Simulation summary

InGaZnO4 in the amorphous state, O atom (neighbours Zn at 2.02 Å (which has 5 O), In at 2.22 Å (6 O), In at 2.24 Å (6 O), In at 2.32 Å (6 O); 2.56 Å from the defect) at interstitial H (charge -1; as H on metal; nearest metals Ga at 1.6 Å, In at 2.5 Å, In at 2.8 Å, In at 3.1 Å and Ga at 3.2 Å) | r²SCAN (remark: such values missed their lab check; a learned potential made the glass; usually not the lowest form at this charge) | quadrupole coupling C_Q of ¹⁷O -1.70 MHz | field-gradient asymmetry η 0.78